[WC] AuLaZn2 (space group R3m): calculated band gap = 0.00 eV
[PET-OMAD-S (machine-learned potential)] CdCu2In2S2Se3 (space group Cm): volume = 23.4 Å³/atom
[r2SCAN meta-GGA] Hf5Ni (space group P4/mmm), at the lattice parameters of Hf5Pd (remark: without LO-TO splitting): highest zone-center phonon = 136 cm-1
[GGA-PBEsol] AgY5 (space group P4/mmm): lowest optical phonon at the zone centre (negative if imaginary) = 59.21 cm⁻¹, resistivity from phonons at 300 K (in the basal plane) = 45.96 μΩ cm, resistivity from phonons at 300 K (along c) = 125.5 μΩ cm, electron-phonon coupling constant λ = 0.590, electrons' mean free path at 300 K = 2.671 nm